First-principles data

the aqueous cleavage of the Si-O bond of Si(OH)3-OSiF3 (a cluster model of SiO2) by OH⁻, 3 further explicit waters, etchant at 1 mol/L, an alternative to the lowest path found, associative path by PBE0-D3(BJ)/SMD//B3LYP-D4 (remark: this method missed its lab check) -> free energy of activation ΔG<sub>act</sub> (25 °C, max. rise from reactants or any prior minimum) 67.5 kJ mol⁻¹
hydroxylated monoclinic HfO2(-111), with 2.3 terminal OH and 2.3 bridging OH per nm², band of the Hf-O stretch of OH bonded to Hf (mixed with the motion of the slab's own bonds; torsion of OH bonded to Hf; one mode per cell) at the reacting site before the step O-H* + HfCl4 → O-HfCl3* + HCl, 1.3 nm² cell by r2SCAN+rVV10 (remark: such values missed their lab check in r2SCAN+rVV10; less sure, as it couples to atoms that were held) -> wave number (harmonic) 539 1/cm
reaction SiH2Cl2* → SiH2Cl* + Cl* on Si-terminated CoSi2(111) precovered with 6.3 CH2CHCH2 per nm², 1.12 nm² cell by optB88-vdW//rev-vdW-DF2 (remark: the same calculation in rev-vdW-DF2 missed its lab check on clean surfaces' barriers; the layer rearranges into a higher form than its reference, and a lower one may exist; the search may have missed a lower arrangement of the layer; the clean surface was searched harder than the layer; only an estimate, as no saddle converged; it binds differently on the clean surface) -> difference in gas-referenced transition-state energy between the covered and clean surfaces (covered − clean) 6.02 eV
MoO<sub>2</sub>Br<sub>2</sub>(ads) → MoO<sub>2</sub>Br(ads) + Br(ads) on Mo(110) at a H precoverage of 10.7 nm⁻², 1.12 nm² cell by RPBE//rev-vdW-DF2 (remark: it may split as it lands; the layer rearranges into a higher form than its reference, and a lower one may exist) -> activation energy from the adsorbed reactant 0.15 eV
dissociation of SiH<sub>3</sub>Cl* into SiH<sub>2</sub>Cl* and H* on the Si-terminated C54 TiSi<sub>2</sub>(111) surface precovered with 17.6 Ti atoms/nm², 1.36 nm² cell by RPBE//rev-vdW-DF2 (remark: the program warned about an electronic state; the path may rise further; only an estimate, as no saddle converged; a reactant or product has no intact minimum; further bonds break past the saddle) -> apparent activation barrier, referenced to the gas-phase reactant -0.07 eV
a-InGaZnO<sub>4</sub> obtained at a quenching rate of 3 K ps⁻¹, O atom (bonded to 2 In and 1 Ga; 3.09 Å from the defect) at interstitial H (charge +1; as a hydroxyl; nearest metals Zn at 2.6 Å, Ga at 2.6 Å, Zn at 2.7 Å, In at 2.8 Å and In at 3.2 Å) by r2SCAN meta-GGA (remark: not checked against measurements; a learned potential made the glass; includes a lasting rearrangement of the glass; without the cell's charged background, about 0.2 eV higher per unit of positive charge; with the core hole its sign may differ) -> initial-state ΔBE(O 1s) vs. the O mean in the defect-free film 0.08 eV, initial-state ΔBE(O 1s) vs. the same atom without the defect 0.07 eV
pseudomorphic GaP on Si(001), Si atom (bonded to 4 Si at 2.35 to 2.36 Å; 2.7 Å into the Si from the interface) in a stack by HSE06 hybrid DFT (remark: one small model of the interface) -> ground-state intrinsic atomic orbital charge q<sub>IAO</sub> of Si 0.02 e
[Ga(CHO<sub>2</sub>)(H<sub>2</sub>O)<sub>5</sub>]2+ cation in aqueous media, octahedral, singlet, ligand bound by 1 carboxyl O; ligand, in any protonation state: formate by ωB97M-V/SMD//B3LYP-D4 with no outer waters -> Ga partial atomic charge (IAO) 1.39 e, q<sub>IAO</sub>(CHO<sub>2</sub> ligand) -0.53 e, average IAO charge per water ligand 0.23 e, maximum hydrogen IAO charge 0.457 e
α-quartz SiO<sub>2</sub>, substitutional Y on the Si site by DD-RSH-CAM (remark: a further charge may be stable; this method missed its lab check) -> lower limit of the stable charge states -1 e
aqueous cleavage of the Si-O bond of Si(CH3)3-OSi(CH3)2(OSi(CH3)3) by acid hydrolysis with H3O⁺, 3 further explicit waters, etchant at 1 mol/L, direct path with no adduct by LC-ωPBE-D3(BJ)/SMD//B3LYP-D4 (remark: this method missed its lab check; the change with temperature is unreliable; probably too high, as the hydronium must stay beside the bond) -> log10 of the Eyring rate constant per bond (s⁻¹) at 80 °C and 1 M etchant -1.6, log10 of the Eyring rate constant per bond (s⁻¹) at 160 °C and 1 M etchant -0.4
reaction step from RuOF<sub>4</sub>* and AlH<sub>2</sub>* to RuOF<sub>3</sub>* and AlH<sub>2</sub>F* on the Ru(0001) facet by rev-vdW-DF2 (remark: this method missed its lab check; a lower minimum lies just before the saddle; further bonds break past the saddle; the top lies below the separated reactants or products) -> E<sub>act</sub> vs. separately adsorbed reactants -0.56 eV
HF-assisted hydrolysis of the Si–Si bond in the silicon cluster model Si(OH)<sub>3</sub>-SiH<sub>3</sub> in aqueous solution, 3 further explicit waters, etchant at 1 mol/L, associative path by DLPNO-CCSD(T)/CBS//B3LYP-D4 plus ωB97M-V/SMD solvation (remark: this method missed its lab check) -> free energy of the pre-reaction complex with respect to the isolated reactants at 25 °C 22.9 kJ mol⁻¹, ΔG(separated reactants → intermediate adduct) at 25 °C 68.7 kJ mol⁻¹, ΔG(25 °C) for separated reactants → TS2 (5 H transfers accompanying Si–Si cleavage) 119.7 kJ mol⁻¹, relative free energy of the product complex (PC) at 25 °C, with the sum of the isolated reactants set to zero -88.1 kJ mol⁻¹